Computed values

Compound & Symmetry & Case & Method & Remark & Mean electron mass [electron masses] \\
\hline
monoclinic Ge$_{7}$Si$_{5}$ & Pm, no. 6 & - & LDA & doubtful & 0.26 \\
hexagonal KCdCO$_{3}$F & P$\bar{6}$m2, no. 187 & P = 6 GPa & r²SCAN & - & 0.44 \\
rosiaite (lead metaantimonate) & - & +0.75% uniaxial deformation along [1$\bar{1}$00] & LDA & - & 0.42 \\
orthorhombic nitrogen & Immm, no. 71 & P = 1.5 GPa & r²SCAN & - & 1.79 \\
triclinic C$_{2}$H$_{7}$N$_{3}$Se$_{2}$ & P$\bar{1}$, no. 2 & - & HSE06+D3(BJ) & - & 1.53 \\
monoclinic Ge$_{2}$Zn$_{2}$S$_{3}$Te & Cm, no. 8 & in the unit cell of Ge$_{2}$Sn$_{2}$S$_{3}$Te & PBEsol & - & 0.25 \\
scheelite-type BaWO4 & I41/a & - & r²SCAN & doubtful & 1.72 \\
PbZrO3 & Pbam & - & r²SCAN+rVV10 & - & 0.38 \\
3R-copper(I) aluminate & - & [0001] axis strained by +2%, remaining dimensions unchanged & LAK & - & 0.67 \\
trigonal FrAg$_{3}$S$_{2}$ & P$\bar{3}$m1, no. 164 & - & vdW-DF2 & doubtful: it relaxed to a cell whose proportions differ from the given one's by over 8% & 0.72 \\
Sr6TeS4Se & C2/m & at 1.5 GPa & r²SCAN & doubtful & 0.40 \\
monoclinic yttrium zirconate & C2/m, no. 12 & - & optB88-vdW & - & 0.52 \\
tetragonal niobium pentafluoride & P4/n, no. 85 & P = 4.5 GPa & r²SCAN+D3(BJ) & - & 2.46 \\
C20H17N3O3 & P1 & at 2 GPa & HSE06+D3 & doubtful & 4.05 \\
tetragonal Rb$_{2}$AgBr$_{7}$ & I4/mmm, no. 139 & - & r²SCAN & - & 0.21 \\
wakefieldite (yttrium orthovanadate) & - & under biaxial strain of -2% in the (100) plane & SCAN+rVV10 & - & 1.12 \\